We ran r2SCAN on HSE06 geometries on N_Al in wurtzite AlN in #186 (charge -1, spin 1/2, about Cs symmetry, nucleus: Al with 4 N at 1.86 to 1.90 Å, 5.4 Å from the atom with the most spin, mean of 2 alike) and found that its quadrupole coupling eQVzz/h of ²⁷Al is 2.12 MHz and its net spin on the atom (in its Voronoi cell) is 0.001 electrons. We ran PBEsol on HSE06 geometries on Mg on Al's site next to a vacancy of O in alpha-Al2O3 in R-3c (charge 0, spin 1/2, about C1 symmetry, nucleus: Al with 5 O at 1.79 to 1.98 Å, 3.72 Å from the atom with the most spin) and found that its quadrupole coupling eQVzz/h of ²⁷Al is 5.43 MHz and its net spin on the atom (in its Voronoi cell) is 0.103 electrons.